Simulation summary

formula  symmetry  system  theory  remark  ΔE_sub [eV]
NiAs-type scandium monotelluride  #194  Ti on the Sc site, 1-in-18 doping, with +1% equibiaxial strain parallel to (0001)  r2SCAN  doubtful: it includes the strain energy of another functional's geometry  1.1
CdHgZnTe3  #1  Sb on the Te site (site 1 of 6), 1 in every 18 substituted  r2SCAN  doubtful: it includes the strain energy of another functional's geometry  1.4